β-SiC
functional: SevenNet-l3i5+D3(BJ) (machine-learned potential)
energy relative to the R3m structure: -1.39 meV/atom